First-principles data

We ran RPBE on an O atom in an interstitial site of the asymmetric 77° (9 5̄ 4̄ 3̄)/(3̄ 8 5̄ 7̄) GB in hcp Ru (116 sites prescreened with a machine-learned potential, this one at rank 110 from the most stable, 1.09 solute atoms per square nanometre) (remark: not checked against measurements) and found that its E_seg relative to the most stable site in bulk Ru (negative if bound) is -0.06 eV.